Simulation summary

[r²SCANh] erbium trichloride (C2/m) (remark: 4f levels left out): computed smallest direct band-gap energy E_g,dir = 6.34 eV
[LC-ωPBE] columbite-type calcium metaniobate, r²SCAN-relaxed geometry: computed smallest direct band-gap energy E_g,dir = 11.03 eV
[PBE0] GaDy4SbS9 (Aea2) (remark: 4f levels left out): computed smallest direct band-gap energy E_g,dir = 3.87 eV [expt.: band gap 2.58 eV (orthorhombic)]
[PBE0] SrCrO4 (P21/c): computed smallest direct band-gap energy E_g,dir = 5.23 eV